the YGa₆/H-terminated diamond(100) metal-semiconductor junction was studied in r2SCAN meta-GGA, where its specific interface energy γ_i equals 1.58 J/m².
Within r2SCAN+rVV10, CdS(110) (F-43m)/InN(11-20) (P6₃mc) is found to have a work per unit area to separate the interface into two free surfaces of 0.90 J/m², a shortest film–substrate distance of 2.20 Å and an interface dipole of 0.46 eV.
MoO₂(100) (P4₂/mnm)/MnPt(101) (P4/mmm) was studied in r2SCAN+rVV10, where its work per unit area to separate the interface into two free surfaces equals 1.49 J/m², its shortest film–substrate distance equals 1.95 Å and its contact potential difference Φ(film) − Φ(substrate) equals 1.24 eV.
Within r2SCAN+rVV10, PrCd(100) (Pm-3m)/SrO₂(001) (I4/mmm) is found to have a shortest film–substrate distance of 2.38 Å and an interface dipole of 1.19 eV.
CoAl(110) on NbN(110) was studied in r2SCAN+rVV10, where its interface spacing equals 2.11 Å.
Ir(111) (Fm-3m)/Pt₃Te₄(0001) (R-3m) was studied in r2SCAN+rVV10, where its work per unit area to separate the interface into two free surfaces equals 1.95 J/m², its shortest film–substrate distance equals 2.58 Å and its contact potential difference Φ(film) − Φ(substrate) equals 0.88 eV.
the ZrO₂/crystalline NbC interface, with 4.5 O/nm² at the interface was studied in r2SCAN meta-GGA (remark: a learned potential made the glass; this method failed its lab check), where its effective work function of the metal on the dielectric equals 3.883 eV.
Within a dielectric-dependent hybrid with spin–orbit coupling, the interface of BaTiO₃ with KTaO₃, coherently strained to (001)-oriented KTaO₃ is found to have a ΔE_v (first layer relative to the second layer) of 0.364 eV, a calculated E_g(first layer) of 3.197 eV and a calculated E_g(second layer) of 3.775 eV.
Within r2SCAN+rVV10 with HSE06 band edges, F-43m AlSb(100) on I-4 ZnAl2Te4(100) is found to have a ΔE_v (film relative to the substrate) of 0.48 eV and a ΔE_c (film relative to the substrate) of -0.17 eV.
Within r2SCAN with HSE06 band edges, the Cu/BP(001) metal-semiconductor junction (remark: this method failed a lab check: a barrier's change between two contacts on one III–V crystal; this method failed a lab check: a barrier's change between two nitrides or other such compounds on Si or Ge) is found to have a φ_Bn of 1.17 eV and a φ_Bp of 0.78 eV.
the ScSi/Si(100) metal-semiconductor junction, with Mg segregated at the interface was studied in r2SCAN with HSE06 band edges (remark: this method failed its lab check), where its φ_Bn equals 0.30 eV and its φ_Bp equals 0.82 eV.
Pd(111) on La2SiO5(−101) (X1 oxyorthosilicate structure) was studied in r2SCAN+rVV10 with HSE06 band edges, where its φ_Bn equals 3.44 eV.
Within r2SCAN meta-GGA, ScSi on Si(110), with segregated Cl is found to have a specific interface energy γ_i of 0.61 J/m².
Within r2SCAN+rVV10, ZnTe(110) (F-43m)/CoF₂(110) (P4₂/mnm) is found to have a work per unit area to separate the interface into two free surfaces of 0.36 J/m², a shortest film–substrate distance of 2.13 Å and an interface dipole of -0.36 eV.
HfPdSn(100) (F-43m) on a BaCeO₃(010) (Pnma) substrate was studied in r2SCAN+rVV10 with HSE06 band edges, where its ΔE_v (film relative to the substrate) equals 2.62 eV and its ΔE_c (film relative to the substrate) equals -0.69 eV.
Within HSE06 with spin–orbit coupling, the interface of InAs₀.₉₃₇₅Sb₀.₀₆₂₅ with Al₀.₆₈₇₅Ga₀.₃₁₂₅Sb, coherently strained to (001)-oriented GaSb is found to have a ΔE_c (second layer relative to the first layer) of 1.393 eV, a ΔE_v (first layer relative to the second layer) of -0.266 eV, a calculated E_g(first layer) of 0.208 eV and a calculated E_g(second layer) of 1.335 eV.